Simulation summary

[r²SCAN+rVV10] orthorhombic antipolar HfO2 (space group No. 61, Pbca) containing erbium on 6.25% of its cation sites and charge-balancing oxygen vacancies on 1.56% of its O sites, film constrained in plane to the (001) net of the polar phase, biaxially strained by +2%, own lowest-energy orientation, alloy modeled by one Hf30Er2O63 SQS: mean Bader net atomic charge on erbium = 2.22 e, mean Bader net atomic charge on hafnium = 2.73 e, mean Bader net atomic charge on oxygen = -1.37 e